First-principles data

* UAs in P6₃/mmc: DFT-r2SCAN DOS within ~0.2 eV of E_F 0.349 states/eV per atom, mean Fermi velocity ⟨v_F⟩ 2.193 10⁵ m/s, spin polarisation near the Fermi level 72.90 %, maximum atom-resolved spin moment 2.724 μ_B, energy relative to the Pm3̄m phase 100.7 meV/atom; vs observed: UAs (phase not stated): ordered moment = 2.2 μB (for U, 4 K, neutron diffraction)
* Ti₆IrCo in I4/mmm: LDA (VWN) DOS within ~0.2 eV of E_F 1.288 states/eV per atom, spin polarisation near the Fermi level -0.94 %, maximum atom-resolved spin moment 0.565 μ_B
* Ru₃Cu₄Co in Amm2, on the lattice of Ru3Rh4Co: DFT-PBEsol DOS within ~0.2 eV of E_F 1.295 states/eV per atom, spin polarisation near the Fermi level 1.84 %, maximum atom-resolved spin moment 1.538 μ_B
* CdO in Fm-3m, +1.6% biaxial strain in the (001) plane, other dimensions held: optB86b-vdW DOS within ~0.2 eV of E_F 0.251 states/eV per atom, mean Fermi velocity ⟨v_F⟩ 2.149 10⁵ m/s, E_strain 5.544 meV/atom, mean in-plane stress (negative in compression) 4.443 GPa
* TiNb₂Pb in P4₂/mmc: DFT-r2SCAN DOS within ~0.2 eV of E_F 1.048 states/eV per atom, spin polarisation near the Fermi level 3.32 %, maximum atom-resolved spin moment 0.861 μ_B
* ScZr₂Rh₄Zn in R3̄m, -1.5% biaxial strain in the (11-20) plane: DFT-PBEsol DOS within ~0.2 eV of E_F 0.603 states/eV per atom, E_strain 5.572 meV/atom, mean in-plane stress (negative in compression) -3.826 GPa
* CuHf in Pm3̄m: DFT (LDA) DOS within ~0.2 eV of E_F 1.332 states/eV per atom, mean Fermi velocity ⟨v_F⟩ 2.919 10⁵ m/s
* In₄NAsBi₂ in P3m1: DFT-r2SCAN DOS within ~0.2 eV of E_F 0.272 states/eV per atom